Simulation summary

epsilon-molybdenum trioxide, phosphorus atom occupying a molybdenum lattice site, doped with 6.25% phosphorus; r2SCAN+rVV10; cell length a: 3.923 Å; lattice constant b: 3.606 Å; unit-cell parameter c: 7.272 Å; average bond length at the dopant site (4 nearest neighbors): 1.556 Å; relative change in volume per atom: 1.317 %
SrAl2Te4 (P4/nbm); r2SCAN; cell length a: 8.386 Å; unit-cell parameter c: 6.736 Å
MnFe6Pt3Ni4 (P4mm); r2SCAN; cell length a: 2.676 Å; unit-cell parameter c: 24.64 Å
Ta2CoSi2 (C2/m), manganese atom occupying a cobalt lattice site, site fraction 1/6; r2SCAN; cell length a: 9.583 Å; lattice constant b: 3.685 Å; unit-cell parameter c: 9.018 Å; average bond length at the dopant site (4 nearest neighbors): 2.245 Å; relative change in volume per atom: 0.390 %
ordered NbAs0.125P0.875 (P1); r2SCAN; cell length a: 4.744 Å; lattice constant b: 6.221 Å; unit-cell parameter c: 9.486 Å
IrPS3Se (P-1); r2SCAN+D3(BJ); cell length a: 5.870 Å; lattice constant b: 6.817 Å; unit-cell parameter c: 6.817 Å
GeSb4S7 (P21/m), phosphorus atom occupying a sulfur lattice site (site 6 of 7), site fraction 1/28; r2SCAN+rVV10; cell length a: 11.38 Å; lattice constant b: 3.798 Å; unit-cell parameter c: 13.96 Å; average bond length at the dopant site (3 nearest neighbors): 2.481 Å; relative change in volume per atom: -0.073 %
LaLuO3 (P63/mmc); HSE06; cell length a: 3.807 Å; unit-cell parameter c: 12.89 Å; calculated density: 7.426 g/cm3; mean nearest-neighbour distance: 2.231 Å; separation of the closest pair of atoms: 2.174 Å
ZrPtGa (P-62c), Y substituting for Zr, 1 in 12; r2SCAN; cell length a: 7.179 Å; unit-cell parameter c: 7.141 Å; average bond length at the dopant site (15 nearest neighbors): 3.170 Å; relative change in volume per atom: 0.907 %
In5Se6 (C2/m); r2SCAN; cell length a: 6.992 Å; lattice constant b: 12.07 Å; unit-cell parameter c: 7.130 Å
BaTiP2 (P4/nmm); r2SCAN; cell length a: 4.732 Å; unit-cell parameter c: 9.161 Å; calculated density: 4.002 g/cm3; mean nearest-neighbour distance: 2.568 Å; mean nearest-neighbour (NN) separation for phosphorus: 2.376 Å
AlBiSe, lead atom occupying a bismuth lattice site in a sheet, site fraction 1/12; r2SCAN; cell length a: 3.891 Å; lattice constant b: 7.684 Å; separation of the outermost nuclei along the surface normal: 3.229 Å; average bond length at the dopant site (3 nearest neighbors): 3.021 Å; relative variation of the area per atom: -1.340 %
LaLuSc2O6 (Imm2), magnesium atom occupying a scandium lattice site, site fraction 1/6; r2SCAN; cell length a: 5.641 Å; lattice constant b: 8.080 Å; unit-cell parameter c: 5.566 Å; average bond length at the dopant site (6 nearest neighbors): 2.091 Å; relative change in volume per atom: -0.716 %
NiAs-type barium oxide; HSE06; cell length a: 3.782 Å; unit-cell parameter c: 6.595 Å
ZrPS (C2/m); r2SCAN; cell length a: 6.073 Å; lattice constant b: 12.39 Å; unit-cell parameter c: 3.577 Å
Al3As2Sb (P1), zinc atom occupying an aluminum lattice site (site 4 of 6), site fraction 1/12; r2SCAN; cell length a: 4.052 Å; lattice constant b: 7.220 Å; unit-cell parameter c: 10.95 Å; average bond length at the dopant site (4 nearest neighbors): 2.520 Å; relative change in volume per atom: -0.575 %
kesterite-type CZTS, scandium atom occupying a tin lattice site, site fraction 1/4; r2SCAN; cell length a: 5.393 Å; unit-cell parameter c: 10.89 Å; average bond length at the dopant site (4 nearest neighbors): 2.450 Å; relative change in volume per atom: -0.181 %
ordered In0.625Ga0.375Te (I4/mmm); r2SCAN; cell length a: 8.661 Å; unit-cell parameter c: 12.15 Å
PbS (lead sulfide) (P63/mmc), tin atom occupying a lead lattice site, site fraction 1/18; r2SCAN; cell length a: 4.116 Å; unit-cell parameter c: 7.331 Å; average bond length at the dopant site (6 nearest neighbors): 2.951 Å; relative change in volume per atom: -0.371 %
In4Al3P5Sb2 (Cm), sulfur atom occupying an antimony lattice site (next to 3 Al and 1 In), site fraction 1/4; r2SCAN; cell length a: 17.91 Å; lattice constant b: 4.140 Å; unit-cell parameter c: 10.25 Å; average bond length at the dopant site (4 nearest neighbors): 2.546 Å; relative change in volume per atom: -2.028 %
TiSi2C3 (Imm2); r2SCAN; cell length a: 3.140 Å; lattice constant b: 9.579 Å; unit-cell parameter c: 4.488 Å
MnPdTe (R3m); PBEsol; cell length a: 4.387 Å; unit-cell parameter c: 10.82 Å
P4N3Cl11 (R3), arsenic atom occupying a nitrogen lattice site, site fraction 1/6; HSE06; cell length a: 10.89 Å; average bond length at the dopant site (2 nearest neighbors): 2.228 Å; relative change in volume per atom: 9.190 %
Sr2Pd4In3Ga (P-4m2), Y substituting for Sr, 1 in 8; r2SCAN; cell length a: 4.746 Å; unit-cell parameter c: 9.999 Å; average bond length at the dopant site (18 nearest neighbors): 3.516 Å; relative change in volume per atom: -0.883 %